Ru(CO)2 adsorbed on Ru(0001) precovered with 3.9 N per nm², 1.02 nm² cell by optB88-vdW//rev-vdW-DF2 (remark: the same calculation in rev-vdW-DF2 missed its lab check on clean surfaces; a ligand is bound by another atom than usual; the search may have missed a lower arrangement of the layer) -> change in adsorption energy from the clean surface (positive if weaker) 0.34 eV
Ni(CO)<sub>4</sub> on Ni-terminated δ-Ni<sub>2</sub>Si(100) (b < a < c setting) with 13.4 Si nm⁻² preadsorbed, slab cell with a surface area of 1.05 nm² by RPBE//rev-vdW-DF2 (remark: the same calculation in rev-vdW-DF2 missed its lab check on clean surfaces; the surface itself rearranges; an adsorbed state may be short-lived; it may split as it lands) -> change in adsorption energy from the clean surface (positive if weaker) 1.20 eV
Co(acac)2 adsorbed on Si-terminated CoSi2(111) precovered with 4.0 CH3 per nm², 1.49 nm² cell, acac: acetylacetonate by r2SCAN+rVV10//rev-vdW-DF2 (remark: the same calculation in rev-vdW-DF2 missed its lab check on clean surfaces; the surface itself rearranges; may be bound too weakly, as this method favours another spin; it binds differently on the clean surface) -> change in adsorption energy from the clean surface (positive if weaker) 0.29 eV
N(ads) on Ir(111) precovered with C5H5 at 1.9 groups/nm², slab cell with a surface area of 1.61 nm² by r2SCAN+rVV10//rev-vdW-DF2 (remark: the same calculation in rev-vdW-DF2 missed its lab check on clean surfaces; the layer has a lower arrangement that the search missed; the clean surface's cell may differ in width) -> change in adsorption energy from the clean surface (positive if weaker) 0.08 eV
MoBr<sub>4</sub>* on C<sub>2</sub>H<sub>5</sub>-precovered Mo(110), 3.6 C<sub>2</sub>H<sub>5</sub> nm⁻², slab cell with a surface area of 1.12 nm² by optB88-vdW//rev-vdW-DF2 (remark: the same calculation in rev-vdW-DF2 missed its lab check on clean surfaces; an adsorbed state may be short-lived; it may split as it lands) -> change in adsorption energy from the clean surface (positive if weaker) 1.37 eV
SiHCl<sub>3</sub> adsorbed on the Si-terminated Mo<sub>3</sub>Si(110) surface pre-covered by 7.4 Br nm⁻², slab cell with a surface area of 1.35 nm² by rev-vdW-DF2 (remark: this method missed its lab check on clean surfaces; it binds differently on the clean surface) -> change in adsorption energy from the clean surface (positive if weaker) 0.17 eV
Rh(CH<sub>2</sub>CHCH<sub>2</sub>)<sub>2</sub> on N/Rh(111) at an N precoverage of 3.8 atoms/nm², slab cell with a surface area of 1.57 nm² by rev-vdW-DF2 (remark: this method missed its lab check on clean surfaces; the clean surface was searched harder than the layer; the clean surface's cell may differ in width) -> change in adsorption energy from the clean surface (positive if weaker) 0.20 eV
TiI4 adsorbed on Al-terminated γ-TiAl(110) precovered with 6.6 C2H5 per nm², slab cell with a surface area of 1.37 nm² by r2SCAN+rVV10//rev-vdW-DF2 (remark: the same calculation in rev-vdW-DF2 missed its lab check on clean surfaces; the surface itself rearranges; the energy of spin polarization is rev-vdW-DF2's; the program warned about an electronic state; may include a further rebuilding of the surface; the slab's lower magnetic state isn't used; it binds differently on the clean surface) -> change in adsorption energy from the clean surface (positive if weaker) 0.26 eV
SiH3CH3 adsorbed on Ru/Si-terminated CsCl-type RuSi(110) precovered with 14.4 Si per nm², 0.97 nm² cell by optB88-vdW//rev-vdW-DF2 (remark: the same calculation in rev-vdW-DF2 missed its lab check on clean surfaces; it may split as it lands; it binds differently on the clean surface) -> change in adsorption energy from the clean surface (positive if weaker) 1.10 eV
Al(C<sub>2</sub>H<sub>5</sub>)<sub>3</sub> adsorbed on the Al/Ni-terminated (110) surface of NiAl at an acetylacetonate precoverage of 1.2 nm⁻², 1.64 nm² cell, acac: acetylacetonate by r2SCAN+rVV10//rev-vdW-DF2 (remark: the same calculation in rev-vdW-DF2 missed its lab check on clean surfaces; the clean surface's cell may differ in width) -> change in adsorption energy from the clean surface (positive if weaker) -0.01 eV
SiH<sub>3</sub>N(CH<sub>3</sub>)<sub>2</sub>* on C<sub>6</sub>H<sub>6</sub>-precovered Si-terminated t-MoSi<sub>2</sub>(112) (1.8 C<sub>6</sub>H<sub>6</sub> per nm²), slab cell with a surface area of 1.65 nm² by r2SCAN+rVV10//rev-vdW-DF2 (remark: the same calculation in rev-vdW-DF2 missed its lab check on clean surfaces; an adsorbed state may be short-lived; the clean surface's cell may differ in width) -> change in adsorption energy from the clean surface (positive if weaker) 0.51 eV
SiH<sub>3</sub>SiHSiH<sub>3</sub> on NiSi(111) with mixed Ni/Si termination and a Me-amd precoverage of 1.9 per nm², 1.54 nm² cell, Me-amd: N,N'-dimethylacetamidinate by RPBE//rev-vdW-DF2 (remark: the same calculation in rev-vdW-DF2 missed its lab check on clean surfaces; the layer rearranges into a higher form than its reference, and a lower one may exist; the search may have missed a lower arrangement of the layer; the clean surface's cell may differ in width) -> change in adsorption energy from the clean surface (positive if weaker) 0.30 eV
Al(CH3)3 adsorbed on Al/Co-terminated CoAl(110) precovered with 3.3 PF3 per nm², 0.91 nm² cell by r2SCAN+rVV10//rev-vdW-DF2 (remark: the same calculation in rev-vdW-DF2 missed its lab check on clean surfaces; it may split as it lands; an adsorbed state may be short-lived; the slab's lower magnetic state isn't used) -> change in adsorption energy from the clean surface (positive if weaker) 0.39 eV
Al(CH3CH(CH2)CH3)3 adsorbed on Al-terminated θ-CuAl2(001) precovered with 1.6 hfac per nm², 1.83 nm² cell, hfac: hexafluoroacetylacetonate by rev-vdW-DF2 (remark: this method missed its lab check on clean surfaces; the surface itself rearranges; it may split as it lands; an adsorbed state may be short-lived; it binds differently on the clean surface) -> change in adsorption energy from the clean surface (positive if weaker) 0.46 eV
SiHI<sub>2</sub> on Si-terminated tetragonal WSi<sub>2</sub>(112) with 14.5 preadsorbed F atoms per nm², slab cell with a surface area of 1.24 nm² by rev-vdW-DF2 (remark: this method missed its lab check on clean surfaces; the surface itself rearranges; the layer rearranges into a higher form than its reference, and a lower one may exist; an adsorbed state may be short-lived; the layer has a lower arrangement that the search missed; may include a further rebuilding of the surface) -> change in adsorption energy from the clean surface (positive if weaker) 0.72 eV
Ru(EtCp)2 adsorbed on Al-terminated RuAl(100) precovered with 22.3 Ru per nm², slab cell with a surface area of 1.61 nm² by optB88-vdW//rev-vdW-DF2 (remark: the same calculation in rev-vdW-DF2 missed its lab check on clean surfaces; an adsorbate's ring lies on the surface, and has nearly left its metal; it may split as it lands; the search may have missed a lower arrangement of the layer; it binds differently on the clean surface) -> change in adsorption energy from the clean surface (positive if weaker) -4.24 eV
Al(N(CH3)2)3 adsorbed on Al/Sc-terminated Al3Sc(111) precovered with 3.4 N(CH3)2 per nm², slab cell with a surface area of 2.03 nm² by RPBE//rev-vdW-DF2 (remark: the same calculation in rev-vdW-DF2 missed its lab check on clean surfaces; it binds differently on the clean surface) -> change in adsorption energy from the clean surface (positive if weaker) 0.67 eV
Si<sub>2</sub>H<sub>6</sub>/C54-TiSi<sub>2</sub>(111) (Si termination, F precoverage 15.4 nm⁻²), slab cell with a surface area of 1.36 nm² by rev-vdW-DF2 (remark: this method missed its lab check on clean surfaces; the surface itself rearranges; the layer rearranges into a lower form than its reference; it may split as it lands; an adsorbed state may be short-lived; the layer has a lower arrangement that the search missed; may include a further rebuilding of the surface; it binds differently on the clean surface) -> change in adsorption energy from the clean surface (positive if weaker) 0.27 eV
adsorbed Al(CH<sub>3</sub>)<sub>2</sub> on the aluminum-terminated (110) surface of Al<sub>3</sub>Ta already bearing 8.6 CH<sub>3</sub>O per square nanometer, slab cell with a surface area of 1.4 nm² by RPBE//rev-vdW-DF2 (remark: the same calculation in rev-vdW-DF2 missed its lab check on clean surfaces; the surface itself rearranges; the layer rearranges into a higher form than its reference, and a lower one may exist; an adsorbed state may be short-lived; the layer has a lower arrangement that the search missed; it binds differently on the clean surface) -> change in adsorption energy from the clean surface (positive if weaker) 0.27 eV
adsorbed SiH<sub>2</sub>I<sub>2</sub> on the silicon-terminated (10-12) surface of NbSi<sub>2</sub> already bearing 7.8 CH<sub>3</sub>O per square nanometer, slab cell with a surface area of 1.53 nm² by r2SCAN+rVV10//rev-vdW-DF2 (remark: the same calculation in rev-vdW-DF2 missed its lab check on clean surfaces; the surface itself rearranges; it may split as it lands; an adsorbate has partly split; an adsorbed state may be short-lived; it binds differently on the clean surface) -> change in adsorption energy from the clean surface (positive if weaker) 1.21 eV